First-principles data

Q: What does DFT (PBE) give for MgZnSi<sub>2</sub>N<sub>4</sub> [#7]?
A: The shortest distance from Zn to its first shell of neighbours is 2.066 Å and the longest distance from Zn to its first shell of neighbours is 2.100 Å.

Q: What does DFT (PBEsol) give for CdZn5S3Se3 [Cm]?
A: The shortest distance from Zn to its first shell of neighbours is 2.312 Å and the longest distance from Zn to its first shell of neighbours is 2.456 Å.

Q: What does DFT (PBEsol) give for ordered Cd<sub>0.2</sub>Zn<sub>0.8</sub>O [#8]?
A: The shortest distance from Zn to its first shell of neighbours is 1.957 Å and the longest distance from Zn to its first shell of neighbours is 1.987 Å.

Task: estimate the DFT (PBEsol) result for ordered ZnS<sub>0.5</sub>Se<sub>0.5</sub> [#8].
Answer: shortest distance from Zn to its first shell of neighbours 2.319 Å and longest distance from Zn to its first shell of neighbours 2.441 Å